TaF5 adsorbed on Al-terminated Al3Ta(110) precovered with 17.2 H per nm², 1.4 nm² surface supercell by rev-vdW-DF2 (remark: the surface itself rearranges; the search may have missed a lower arrangement of the layer; may include a further rebuilding of the surface) → shortest F–Al bond length between adsorbate and surface 1.86 angstrom, longest intra-adsorbate Ta-F bond length 2.08 angstrom